Formula & Symmetry & Case & Method & Remark & Result \\
\hline
Y4BiS3 & I4/mmm & - & DFT-PBEsol & - & lowest optical phonon frequency at Γ (imaginary shown as negative) 54.56 cm⁻¹ \\
Ga4AlAsP4 & Imm2 & - & DFT (LDA) & doubtful: it includes the strain energy of another functional's geometry & E$_f$ -0.4 eV per atom \\
Sr3Ta2TiO9 & P-3m1 & - & DFT-PBEsol & - & bulk modulus 188 GPa \\
rhombohedral CsNa$_2$Bi & R3m, No. 160 & - & DFT (LDA) & doubtful: it includes the strain energy of another functional's geometry & E$_f$ -0.4 eV per atom \\
trigonal Ga$_7$AlSe$_5$S$_3$ & P3m1, No. 156 & - & DD-r2SCANH & - & computed bandgap energy 2.4 eV \\
tetragonal Zr$_2$CrAu & P4/mmm, No. 123 & - & MACE-MPA-0 (machine-learned potential) & - & elastic stiffness constant C$_{44}$ 31.23 GPa; ν$_{VRH}$ 0.368; longitudinal sound speed in the polycrystalline material 3.876 km/s; transverse sound velocity v$_t$ of the polycrystalline aggregate 1.772 km/s; elastic Debye temperature θ$_D$ 224.3 K \\
triclinic Zr$_3$Ti$_3$N & P1, No. 1 & - & MACE-MPA-0 (machine-learned potential) & - & volume per atom 18 Å^3/atom \\
PuTl3 & Pm-3m & +3% biaxial strain in the (111) plane & DFT-r2SCAN & - & density of states within about 0.4 eV of the Fermi energy 1.241 states/eV per atom; largest local spin magnetic moment μ$_{spin}$ 5.553 μ_B \\
As2S2Se & R-3m & +0.75% biaxial strain in the (0001) plane & r2SCAN+D3(BJ) & - & volume per atom 21 Å^3/atom \\
Ba2PtFeZn6 & Fm-3m & - & DFT-r2SCAN & - & cell length a 9.620 Å; ρ$_{calc}$ 6.848 g/cm3; average nearest-neighbour interatomic distance 2.549 Å; distance from platinum to the closest atom in its first coordination shell 2.498 Å; longest Pt–neighbour distance in the first coordination sphere 2.498 Å \\
monoclinic AlGa$_3$Te$_3$Se & Cm, No. 8 & biaxial ε$_∥$ = -1%, (001) plane & r2SCAN+D3(BJ) & - & volume per atom 29 Å^3/atom \\
NbCoAl & P-62m & - & DFT-PBEsol & - & density of states within about 0.2 eV of the Fermi energy 0.666 states/eV per atom \\
tetragonal CHN & - & at p = 2 GPa & rVV10 & - & electron effective mass m* 1.38 m_e \\
monoclinic SrZn$_5$Se$_6$ & C2/m, No. 12 & - & PET-OMat-S (machine-learned potential) & - & volume per atom 22 Å^3/atom \\
Fe2PtCu8 & C2/m & - & DFT-r2SCAN & - & mean bond length between the Fe site and its 12 nearest neighbours 2.561 Å \\
HP1-silicon(IV) sulfide & - & +3.6% [010]/[100] shear strain & evGW0@r2SCAN & - & computed bandgap energy 5.2 eV \\